DFT results

cubic molybdenum in Im-3m, no. 229, lithium diffusion by exchange with a vacancy, Mo-site substitutional–vacancy pair, vacancy also on the Mo site by r²SCAN (remark: not checked against measurements) → 3D migration barrier 1.35 eV, energy of the highest solute–vacancy exchange transition state above the lowest-energy solute–vacancy pair 0.51 eV, solute–vacancy binding energy (positive = attractive) 0.04 eV
InGaZnO4 in the amorphous phase, O atom (neighbours Ga at 1.89 Å (which has 4 O), Ga at 1.90 Å (4 O), In at 2.28 Å (6 O)), defect-free, melt-quenched sample 5, broadened by 1 eV, energy scale aligned to the experimental peak of ZnO by r2SCAN with half a core hole (remark: such values missed their lab check; a learned potential made the glass) → leading-edge position of the O K-edge XAS at σ_abs = 0.25 Mb 532.35 eV, center of gravity of the O K-edge absorption from 528 to 548 eV 538.75 eV, O K-edge XANES peak energy (peak 1 of 3) 534.8 eV, O K-edge NEXAFS peak energy (2nd peak out of 3) 538.7 eV, energy of the 3rd of 3 absorption maxima at the oxygen K edge 545.5 eV